When Tb2FeSe4 (Pnma, no. 62) is calculated with DFT-r2SCAN (remark: 4f moments left out), the net magnetization is 0.00 Bohr magnetons per atom.
When Sc3Ta2Pb2B8 (Immm, no. 71) is calculated with DFT-r2SCAN, the net magnetization is 0.00 Bohr magnetons per atom.